## wurtzite GaN, defect pair of nitrogen-site fluorine and a missing gallium atom (FN–VGa), charge +2, spin 3/2, about Cs symmetry, nucleus: Ga with 4 N at 1.93 to 1.94 Å, 1.93 Å from the atom with the most spin, mean of 2 alike, the lower in isotropic coupling's size of 2 such
HSE06 results
remark: a state with opposed spins is lower; the ground state is unsure
e²qQ/h for ⁶⁹Ga: 11.7 MHz
asymmetry parameter η: 0.35
atomic spin population (Voronoi partitioning): -0.004 electrons
s contribution to the site's PAW-sphere spin magnetisation: -0.006 electrons
site-projected net spin of p character (PAW sphere): -0.011 electrons
integrated d spin density inside the atomic PAW sphere: 0.010 electrons